- monoclinic S$_4$SnTa [P2$_1$/m], Sb-on-Ta substitution, substitution level 1/4: r²SCAN+D3(BJ) density of electronic states g(E) within roughly 0.4 eV on either side of the Fermi level 0.242 states/eV per atom
- tetragonal AlPd$_{14}$V [P4/mmm]: DFT (LDA) density of electronic states g(E) within roughly 0.4 eV on either side of the Fermi level 1.141 states/eV per atom
- hexagonal Nb$_6$Sn$_6$Sr [P6/mmm], neutral Nb vacancy, 26 atoms per supercell: DFT (PBEsol) density of electronic states g(E) within roughly 0.4 eV on either side of the Fermi level 0.716 states/eV per atom
- BaZn2Ga6 [P4/mmm], neutral Zn vacancy, 36-atom cell: hybrid DFT (HSE06) density of electronic states g(E) within roughly 0.4 eV on either side of the Fermi level 0.298 states/eV per atom